Simulation summary

A C atom (bonded to 3 Si at 1.84 to 1.85 Å; 2.3 Å from the defect's centre; 2.2 Å into the 4H-SiC from the interface) at a Si vacancy with added 2 H (charge -1; spin moment 1 μB; 2.1 Å into the 4H-SiC from the interface) in a stack of 4H-SiC(11-20) with an overlayer of SiO2 was studied in PBEsol ΔSCF on HSE06 geometries (remark: atoms' shifts narrowly missed their lab check; one small model of the interface), where its initial-state part of the C 1s shift (relative to the mean line inside the 4H-SiC without the defect) equals -0.56 eV.